At the PBE+D3 level, low cristobalite (SiO$_2$) shows a relative total energy (C2/c phase taken as zero) of -6.98 meV per atom.